First-principles data

Formula & Symmetry & Case & Functional & Near-Fermi-level density of states (DOS, window half-width ≈ 0.2 eV) [states/eV per atom] & Spin polarization P close to the Fermi level [%] & Maximum local spin moment [μ_B] & Strain energy E$_s$ [meV/atom] & Applied uniaxial stress (σ > 0 for tension) [GPa] \\
\hline
Sc5Co4Ni & P4/mmm & +0.8% uniaxial strain along [100] & PBEsol & 0.563 & 14.56 & 0.316 & 0.167 & 0.946 \\